1. BaMgCu2(11-20) surface [R-3m], 4.5 Å film: r2SCAN+SOC calculated electronic band gap 0.0 eV